GAM gives YGaAl₂N₄ [Pmm2] an E_f of -0.45 eV per atom.